With HSE06-D3(BJ)//r2SCAN+rVV10, we obtain for the etch step (*O)2SiF2 + NH3(g) → (*O)SiF2(NH2) + *OH (NH3 breaking the Si-O back bond) on hydroxylated (0001) surface of α-quartz SiO2 with 9.7 geminal Si-OH groups per nm² (cell area 1.44 nm²) (remark: r2SCAN+rVV10 missed its lab check on barriers; a higher saddle may lie on the way) an E_act (adsorbed reactants → TS) of 1.74 eV, a barrier height relative to the separated reactants of 0.95 eV and a reverse barrier height of 0.38 eV.